| compound | space group | theory | incompressibility [GPa] |
|---|---|---|---|
| BaPbHf2O6 | No. 25 | MACE-MPA-0+D3(BJ) (machine-learned potential) | 161 |
| MoRuSi | No. 216 | PET-OMat-S (machine-learned potential) | 216 |